When an ordered monolayer of the phosphonic acid C6H7O3P (R-PO(OH)2 → RPO3H* + ½ H2, R = phenyl) on adsorbate-free Mo(110) surface (molecular coverage 4.09 nm⁻², 2 per periodic cell) is calculated with optB88-vdW on rev-vdW-DF2 geometries (remark: not checked against measurements), the grafting energy per molecule from the vapour onto the ungrafted surface (favourable when negative) is -3.30 eV.

When an ordered monolayer of the silanetriol C7H10O3Si (O-H* + R-Si(OH)3 → O-Si(OH)2R* + H2O, R = benzyl) on α-cristobalite SiO$_{2}$(101) slab with a single-silanol surface coverage of 4.9 per nm² (molecular coverage 4.9 nm⁻², 2 per periodic cell) is calculated with optB88-vdW on rev-vdW-DF2 geometries (remark: not checked against measurements; the silanes aren't cross-linked), the grafting energy per molecule from the vapour onto the ungrafted surface (favourable when negative) is -1.18 eV.

When an ordered monolayer of the thiol C12H26S (R-SH → RS* + H*, R = dodecyl, H* on a surface anion) on bare rutile SnO2(110) (4.66 molecules per nm², 2 per cell) is calculated with optB88-vdW on rev-vdW-DF2 geometries (remark: not checked against measurements; sensitive to the slab's thickness; the slab's gap closes, so charge may pass between its sides), the grafting energy per molecule from the vapour onto the ungrafted surface (favourable when negative) is -2.60 eV.

We ran rev-vdW-DF2 on an ordered monolayer of the alkyne C8H6 (R-C≡CH → RCC* + ½ H2, R = phenyl) on adsorbate-free Ru(0001) surface (molecular coverage 3.17 nm⁻², 1 per periodic cell) (remark: not checked against measurements) and found that its grafting energy per molecule from the vapour onto the ungrafted surface (favourable when negative) is -2.87 eV, its monolayer formation energy per unit area from the uncoated surface and the gas (negative if favourable) is -9.1 eV/nm² and its φ (uncoated substrate) is 5.35 eV.

We ran rev-vdW-DF2 on an ordered monolayer of the carboxylic acid C9H18O2 (R-COOH → RCOO* + H*, R = octyl, H* on a surface anion) on bare (101)-oriented anatase TiO$_{2}$ substrate (molecular coverage 5.17 nm⁻², 2 per periodic cell) (remark: not checked against measurements) and found that its grafting energy per molecule from the vapour onto the ungrafted surface (favourable when negative) is -1.80 eV and its monolayer formation energy per unit area from the uncoated surface and the gas (negative if favourable) is -9.3 eV/nm².

We ran BEEF-vdW on rev-vdW-DF2 geometries on an ordered monolayer of the thiol C8H18S (R-SH → RS* + H*, R = octyl, H* on a surface anion) on bare α-Al2O3(0001) (3.41 molecules per nm², 2 per cell) (remark: not checked against measurements) and found that its grafting energy per molecule from the vapour onto the ungrafted surface (favourable when negative) is -1.73 eV.

When an ordered monolayer of the carboxylic acid C13H10O2 (R-COOH → RCOO* + H*, R = biphenyl-4-yl, H* on a surface anion) on clean ($\bar{1}$11) surface of monoclinic HfO$_{2}$ (molecular coverage 2.29 nm⁻², 1 per periodic cell) is calculated with r2SCAN+rVV10 on rev-vdW-DF2 geometries (remark: not checked against measurements), the grafting energy per molecule from the vapour onto the ungrafted surface (favourable when negative) is -3.38 eV.

When an ordered monolayer of the thiol C8H18S (R-SH → RS* + H*, R = octyl, H* on a surface anion) on bare Cu2O(111) (3.23 molecules per nm², 1 per cell) is calculated with BEEF-vdW on rev-vdW-DF2 geometries (remark: not checked against measurements; a non-stoichiometric surface may be more stable; includes a rearrangement of the surface), the grafting energy per molecule from the vapour onto the ungrafted surface (favourable when negative) is -2.04 eV.

When an ordered monolayer of the carboxylic acid C3H6O2 (R-COOH → RCOO* + ½ H2, R = ethyl) on clean TiN(100) surface (molecular coverage 4.48 nm⁻², 2 per periodic cell) is calculated with optB88-vdW on rev-vdW-DF2 geometries (remark: not checked against measurements), the grafting energy per molecule from the vapour onto the ungrafted surface (favourable when negative) is -2.63 eV.

We ran rev-vdW-DF2 on an ordered monolayer of the thiol C6H5F9S (R-SH → RS* + ½ H2, R = 1H,1H,2H,2H-perfluorohexyl) on adsorbate-free Cu(111) surface (molecular coverage 2.6 nm⁻², 1 per periodic cell) (remark: not checked against measurements; without the metal adatoms that real thiolates bind) and found that its grafting energy per molecule from the vapour onto the ungrafted surface (favourable when negative) is -1.43 eV and its monolayer formation energy per unit area from the uncoated surface and the gas (negative if favourable) is -3.7 eV/nm².

We ran optB88-vdW on rev-vdW-DF2 geometries on an ordered monolayer of the alkene C20H40 (Si-H* + R-CH=CH2 → Si-CH2CH2R*, R = octadecyl) on Si(111) with a full monolayer of atomic H in atop positions (molecular coverage 3.91 nm⁻², 2 per periodic cell) (remark: not checked against measurements) and found that its grafting energy per molecule from the vapour onto the ungrafted surface (favourable when negative) is -3.51 eV.

When an ordered monolayer of the phosphonic acid C12H27O3P (R-PO(OH)2 → RPO3H* + H*, R = dodecyl, H* on a surface anion) on clean (001) surface of monoclinic WO$_{3}$ (molecular coverage 3.69 nm⁻², 2 per periodic cell) is calculated with optB88-vdW on rev-vdW-DF2 geometries (remark: not checked against measurements; protons moved, so the layer isn't quite the equation's product), the grafting energy per molecule from the vapour onto the ungrafted surface (favourable when negative) is -3.34 eV.

When an ordered monolayer of the phosphonic acid C8H19O3P (R-PO(OH)2 → RPO3H* + H*, R = octyl, H* on a surface anion) on bare wurtzite ZnO(10-10) (molecular coverage 2.98 nm⁻², 1 per periodic cell) is calculated with BEEF-vdW on rev-vdW-DF2 geometries (remark: not checked against measurements), the grafting energy per molecule from the vapour onto the ungrafted surface (favourable when negative) is -3.44 eV.

We ran optB88-vdW on rev-vdW-DF2 geometries on an ordered monolayer of the carboxylic acid C13H26O2 (R-COOH → RCOO* + H*, R = dodecyl, H* on a surface anion) on clean ($\bar{1}$11) surface of monoclinic ZrO$_{2}$ (molecular coverage 4.51 nm⁻², 2 per periodic cell) (remark: not checked against measurements) and found that its grafting energy per molecule from the vapour onto the ungrafted surface (favourable when negative) is -3.37 eV.

When an ordered monolayer of the phosphonic acid C8H19O3P (R-PO(OH)2 → RPO3H* + ½ H2, R = octyl) on adsorbate-free W(110) surface (molecular coverage 4.72 nm⁻², 1 per periodic cell) is calculated with BEEF-vdW on rev-vdW-DF2 geometries (remark: not checked against measurements), the grafting energy per molecule from the vapour onto the ungrafted surface (favourable when negative) is -2.76 eV and the φ (uncoated substrate) is 5.07 eV.

We ran optB88-vdW on rev-vdW-DF2 geometries on an ordered monolayer of the thiol C4H10S (R-SH → RS* + ½ H2, R = butyl) on bare Ag(111) (5.56 molecules per nm², 2 per cell) (remark: not checked against measurements; without the metal adatoms that real thiolates bind) and found that its grafting energy per molecule from the vapour onto the ungrafted surface (favourable when negative) is -1.06 eV.

When an ordered monolayer of the silanetriol C18H40O3Si (O-H* + R-Si(OH)3 → O-Si(OH)2R* + H2O, R = octadecyl) on 4H-SiC(0001), with one OH on each top Si atom (molecular coverage 3.49 nm⁻², 2 per periodic cell) is calculated with BEEF-vdW on rev-vdW-DF2 geometries (remark: not checked against measurements; on the hexagonally stacked one of this polytype's two terraces; the silanes aren't cross-linked; a proton has passed between the heads, so the equation gives their average form), the grafting energy per molecule from the vapour onto the ungrafted surface (favourable when negative) is -1.07 eV.

When an ordered monolayer of the aminosilane C14H16F17NSi (O-H* + R-SiMe2(NMe2) → O-SiMe2R* + HNMe2, R = 1H,1H,2H,2H-perfluorodecyl) on β-Si$_{3}$N$_{4}$(0001) surface with 6.0 OH/nm² and 6.0 NH/nm² (molecular coverage 2 nm⁻², 1 per periodic cell) is calculated with rev-vdW-DF2 (remark: not checked against measurements), the grafting energy per molecule from the vapour onto the ungrafted surface (favourable when negative) is -1.37 eV and the monolayer formation energy per unit area from the uncoated surface and the gas (negative if favourable) is -2.7 eV/nm².

When an ordered monolayer of the thiol C12H26S (R-SH → RS* + H*, R = dodecyl, H* on a surface anion) on clean AlN(10$\bar{1}$0) surface (molecular coverage 4.32 nm⁻², 2 per periodic cell) is calculated with optB88-vdW on rev-vdW-DF2 geometries (remark: not checked against measurements), the grafting energy per molecule from the vapour onto the ungrafted surface (favourable when negative) is -4.36 eV.